Formula, Space group, Functional, DOS near EF (about ±0.4 eV) [states/eV per atom], Spin polarisation in the vicinity of the Fermi level [%], Largest local spin magnetic moment μ_spin [μ_B]
tetragonal MnRuNiGa intermetallic, I-4m2, r2SCAN meta-GGA, 0.476, 69.75, 3.528